Crystal	Space group	Case	Theory	Remark	Voronoi atomic spin population ρ [electrons]
4H-SiC	P6_3mc, #186	P at the Si position complexed with Sc at the Si position, 4H polytype, charge +1, spin 1/2, on the quasi-cubic site of Si and the quasi-cubic site of Si, about C1 symmetry, nucleus: Si with 4 C at 1.86 to 1.88 Å, 1.86 Å from the atom with the most spin	PBEsol on HSE06 geometries	-	0.005
diamond cubic Si	-	Sn on a lattice site complexed with a Co interstitial defect, charge +1, spin 1, about C2v symmetry, nucleus: Si with 4 Si at 2.36 to 2.39 Å and 1 Co at 2.70 Å, 2.7 Å from the atom with the most spin	r2SCAN on HSE06 geometries	-	-0.010
cubic InP	F-43m, #216	Ga at the P position, charge +3, spin 1/2, about Cs symmetry, nucleus: In with 4 P at 2.54 to 2.58 Å, 6.51 Å from the atom with the most spin, mean of 2 alike	PBEsol on HSE06 geometries	this charge is never the stable one	0.008
hafnon (HfSiO4)	-	Cu at the Hf position, charge +1, spin 2, about C1 symmetry, nucleus: Hf with 8 O at 2.07 to 2.28 Å, 3.88 Å from the atom with the most spin	DD-PBE0 on HSE06 geometries	a lower, rearranged state exists	-0.011
rutile SnO2	P4_2/mnm, #136	Mo at the Sn position, charge +1, spin 1/2, about D2h symmetry, nucleus: Sn with 6 O at 2.06 to 2.11 Å, 3.73 Å from the atom with the most spin, mean of 4 alike	r2SCAN on HSE06 geometries	-	0.004
α-Al2O3	R-3c	Hf on Al's site next to a vacancy of Al, charge -3, spin 1/2, about C1 symmetry, nucleus: Al with 6 O at 1.81 to 2.03 Å, 3.57 Å from the atom with the most spin	r2SCAN on HSE06 geometries	-	0.005
A-La2O3	-	Hf at the La position complexed with Sr at the La position, charge +1, spin 1/2, about C1 symmetry, nucleus: La with 7 O at 2.33 to 2.75 Å, 2.66 Å from the atom with the most spin	DD-PBE0 on HSE06 geometries	a lower, rearranged state exists	0.008
diamond-cubic Ge	Fd-3m	interstitial vanadium (V, which isn't a vacancy), at the measured lattice, charge +1, spin 2, about Td symmetry, nucleus: Ge with 4 Ge at 2.45 Å, 6.33 Å from the atom with the most spin, mean of 24 alike	DD-PBE0 on HSE06 geometries	a mean over unlike nuclei or directions	0.004